{"compound": "heavily carbon-doped InAlP2 (P-4m2) with 12.5% indium-site substitution (1.4×10²¹ cm⁻³)", "system": "ordered alloy, periodic array of neutral dopants, at the undoped r2SCAN lattice, site symmetry m, no spin-orbit coupling", "method": "LAK on r²SCAN geometries", "remark": "not checked against measurements; another form is close in energy, and other methods may prefer it", "theoretical mean energy of the second-lowest minority-spin impurity band in the gap (above the valence band edge) [eV]": 2.17, "theoretical bottom of the second-lowest minority-spin impurity band in the gap (above the valence band edge) [eV]": 1.83, "theoretical top of the second-lowest minority-spin impurity band in the gap (above the valence band edge) [eV]": 2.38, "filling of the second-lowest minority-spin impurity band in the gap [%]": 0.0, "share on C of the second-lowest minority-spin impurity band in the gap [%]": 14, "share on C's neighbors of the second-lowest minority-spin impurity band in the gap [%]": 26}
{"compound": "AlN (P63mc) with Te on 6.25% of the N sites (3.0×10²¹ cm⁻³)", "system": "periodic array of neutral dopants, at the undoped r2SCAN lattice, no spin-orbit coupling", "method": "r²SCAN", "remark": "not checked against measurements; the structure may be peculiar to so small a cell", "theoretical mean energy of the second-lowest minority-spin impurity band in the gap (above the valence band edge) [eV]": 0.84, "theoretical bottom of the second-lowest minority-spin impurity band in the gap (above the valence band edge) [eV]": 0.14, "theoretical top of the second-lowest minority-spin impurity band in the gap (above the valence band edge) [eV]": 1.37, "filling of the second-lowest minority-spin impurity band in the gap [%]": 100, "share on Te of the second-lowest minority-spin impurity band in the gap [%]": 47, "share on Te's neighbors of the second-lowest minority-spin impurity band in the gap [%]": 11}
{"compound": "3C polytype of SiC (F-43m) with vanadium substituting for 3.12% of the carbon at a dopant density of 1.5×10²¹ cm⁻³", "system": "periodic array of neutral dopants, at the undoped r2SCAN lattice, site symmetry 3m, no spin-orbit coupling", "method": "HSE06 on r²SCAN geometries", "remark": "not checked against measurements; the valence band edge is ill-defined", "theoretical mean energy of the second-lowest minority-spin impurity band in the gap (above the valence band edge) [eV]": 1.04, "theoretical bottom of the second-lowest minority-spin impurity band in the gap (above the valence band edge) [eV]": 0.96, "theoretical top of the second-lowest minority-spin impurity band in the gap (above the valence band edge) [eV]": 1.07, "filling of the second-lowest minority-spin impurity band in the gap [%]": 100, "share on V of the second-lowest minority-spin impurity band in the gap [%]": 40, "share on V's neighbors of the second-lowest minority-spin impurity band in the gap [%]": 25}